{"compound": "reactant complex of the gas-phase ligand exchange NiCp(NO) + AlCl3 → NiCl(NO) + AlCpCl2", "system": "singlet", "method": "ωB97X-D3(BJ)", "remark": "spin-contaminated", "S − ΣS(free reactants) at 298 K, 1 bar [J/(mol K)]": -151.0, "d(N–Al) of the additional bond between the reactants [Å]": 1.96, "Mayer bond index of the additional N–Al bond joining the two reactants": 0.64, "Σq_Hirshfeld (atoms of reactant 1) [e]": 0.12, "absolute value of the total spin population summed over the first reactant's atoms": 0.00}
{"compound": "product complex of the gas-phase silylation Ta((CH3)3CN)(N(CH3)2)3 + SiHCl3 → Ta((CH3)3CN)(N(CH3)2)2(SiCl3) + HN(CH3)2", "system": "singlet", "method": "ωB97X-D3(BJ)", "S − ΣS(free reactants) at 298 K, 1 bar [J/(mol K)]": -181.6, "Σq_Hirshfeld (atoms of reactant 1) [e]": 0.18}
{"compound": "complex between the products PtH4F2 and HF of the gas-phase PtH3F3 + H2 protolysis", "system": "triplet", "method": "ωB97X-D3(BJ)", "remark": "a species has a lower, rearranged form", "S − ΣS(free reactants) at 298 K, 1 bar [J/(mol K)]": -93.1}
{"compound": "reactant complex of the gas-phase reaction Ru(cyclo[CHCHCHCHN])(EtCp) + Si(O)(OSiH3)3 → Ru(cyclo[C(CHCH3)CHCHCHCH])(cyclo[CHCHCHCHN]) + Si(OH)(OSiH3)3", "system": "doublet; second reactant: a molecular model of a non-bridging oxygen, which is an Si-O radical; surface modeled: silica", "method": "ωB97X-D3(BJ)", "S − ΣS(free reactants) at 298 K, 1 bar [J/(mol K)]": -226.3, "d(Ru–O) of the additional bond between the reactants [Å]": 2.07, "Mayer bond index of the additional Ru–O bond joining the two reactants": 0.49, "Σq_Hirshfeld (atoms of reactant 1) [e]": 0.56, "spin density summed over the first reactant's atoms": 0.89}
{"compound": "intermediate of the gas-phase ligand exchange TaH3Cp2 + AlH3 → TaH4Cp + AlH2Cp", "system": "singlet, with both the old and the new bonds", "method": "ωB97X-D3(BJ)", "S − ΣS(free reactants) at 298 K, 1 bar [J/(mol K)]": -149.4, "d(Ta–Al) of the additional bond between the reactants [Å]": 2.70, "Mayer bond index of the additional Ta–Al bond joining the two reactants": 0.47, "d(Ta–H) of the additional bond between the reactants [Å]": 1.89, "Mayer bond index of the additional Ta–H bond joining the two reactants": 0.46, "Σq_Hirshfeld (atoms of reactant 1) [e]": 0.00}
{"compound": "an intermediate of the gas-phase ligand exchange Ru(CH2CHCH2)2(cod) + BH3 → RuH(CH2CHCH2)(cod) + BH2CH2CHCH2", "system": "singlet, with both the old and the new bonds; cod: 1,5-cyclooctadiene", "method": "ωB97X-D3(BJ)", "S − ΣS(free reactants) at 298 K, 1 bar [J/(mol K)]": -141.4, "d(Ru–B) of the additional bond between the reactants [Å]": 2.78, "Mayer bond index of the additional Ru–B bond joining the two reactants": 0.13, "Σq_Hirshfeld (atoms of reactant 1) [e]": 0.29}
{"compound": "intermediate formed when ScCl3 undergoes gas-phase ligand exchange with BBr3 to yield ScBrCl2 and BBr2Cl", "system": "singlet, with both the old and the new bonds, off the path", "method": "ωB97X-D3(BJ)", "S − ΣS(free reactants) at 298 K, 1 bar [J/(mol K)]": -170.3, "d(Sc–Br) of the additional bond between the reactants [Å]": 2.67, "Mayer bond index of the additional Sc–Br bond joining the two reactants": 0.52, "Σq_Hirshfeld (atoms of reactant 1) [e]": -0.05}
{"compound": "the product complex of the gas-phase ligand exchange HfI4 + In(CH3)3 → Hf(CH3)I3 + In(CH3)2I", "system": "singlet", "method": "ωB97X-D3(BJ)", "S − ΣS(free reactants) at 298 K, 1 bar [J/(mol K)]": -167.0, "d(I–In) of the additional bond between the reactants [Å]": 2.84, "Mayer bond index of the additional I–In bond joining the two reactants": 0.52, "Σq_Hirshfeld (atoms of reactant 1) [e]": -0.02}
{"compound": "product complex for the gas-phase abstraction reaction Ta(CH3O)5 + O → Ta(CH3O)4(HCHO) + OH", "system": "triplet", "method": "ωB97X-D3(BJ)", "S − ΣS(free reactants) at 298 K, 1 bar [J/(mol K)]": -124.2, "d(Ta–O) of the additional bond between the reactants [Å]": 1.94, "Mayer bond index of the additional Ta–O bond joining the two reactants": 1.14, "Σq_Hirshfeld (atoms of reactant 1) [e]": 0.36, "spin density summed over the first reactant's atoms": 1.99}
{"compound": "reactant complex of the gas-phase abstraction Al(CH3CH(CH3)O)(CH3)2 + Cl → Al(CH3C(CH3)O)(CH3)2 + HCl", "system": "doublet", "method": "ωB97X-D3(BJ)", "S − ΣS(free reactants) at 298 K, 1 bar [J/(mol K)]": -118.5, "d(Al–Cl) of the additional bond between the reactants [Å]": 2.13, "Mayer bond index of the additional Al–Cl bond joining the two reactants": 1.10, "Σq_Hirshfeld (atoms of reactant 1) [e]": 0.25, "spin density summed over the first reactant's atoms": 0.97}
{"compound": "reactant complex of the gas-phase reaction MoCp2 + Si(OH)(OSiH3)3 → MoH(OSi(OSiH3)3)Cp2", "system": "triplet; second reactant: a molecular model of a lone silanol; surface modeled: silica", "method": "ωB97X-D3(BJ)", "S − ΣS(free reactants) at 298 K, 1 bar [J/(mol K)]": -187.8, "Σq_Hirshfeld (atoms of reactant 1) [e]": 0.10, "spin density summed over the first reactant's atoms": 1.95}
{"compound": "reactant complex of the gas-phase abstraction Ru(CH2CHCH2)2(cod) + CH3 → Ru(cyclo[CH2CH2CHCHCH2CHCHCH])(CH2CHCH2)2 + CH4", "system": "doublet; cod: 1,5-cyclooctadiene", "method": "ωB97X-D3(BJ)", "S − ΣS(free reactants) at 298 K, 1 bar [J/(mol K)]": -91.4, "Σq_Hirshfeld (atoms of reactant 1) [e]": -0.02, "spin density summed over the first reactant's atoms": 0.04}